Calculated properties

LAK predicts that rhombohedral SrMg2As2O8 (space group R-3, rhombohedral) has a calculated bandgap of 4.56 eV. r2SCAN predicts that alpha-NbPd3 (+2.4% biaxial strain in the (001) plane, other dimensions held) has a mean nearest-neighbour distance of 2.827 Å, a shortest Nb–neighbor distance in the first coordination shell of 2.827 Å and a longest Nb–neighbour distance in the first coordination sphere of 2.833 Å. SevenNet-l3i5 (machine-learned potential) predicts that cubic TaNi5 (space group F-43m, cubic) has a polycrystalline longitudinal sound velocity of 5.024 km s⁻¹, an isotropic aggregate VS of 2.317 km s⁻¹ and an elastic-constant Debye temperature TD of 340.9 K. PBEsol+D3(BJ)+U gives orthorhombic HgZnSeTe (space group Pmm2, orthorhombic) (remark: doubtful: so small a gap may close between the k-points) a calculated bandgap of 0.06 eV. r2SCAN gives trigonal Mg2SiS4 (space group P-3m1, trigonal) an onset energy of strong light absorption (abs. coeff. 10/μm) of 4.583 eV, a R(589 nm) of 16.14 %, an index of refraction at 589 nm of 2.343, a 589 nm extinction coefficient of 0.000, an index of refraction at 193 nm of 2.859 and a 193 nm extinction coefficient of 1.472. LDA predicts that tetragonal rutile vanadium dioxide (+1.5% uniaxial strain along [110], other dimensions held) has an electronic DOS in a window of about ±0.2 eV centered on the Fermi energy of 0.582 states/eV per atom, an electron spin polarization in an energy window around EF of 74.37 % and a maximum atom-resolved spin moment of 0.971 μB. PET-OMAD-S (machine-learned potential) predicts that tetragonal In2PBi (space group I-42d, tetragonal) has a volume of 30.8 A^3/atom. PBEsol gives trigonal InB7P6As2 (space group P3m1, trigonal) a calculated bandgap of 0.00 eV.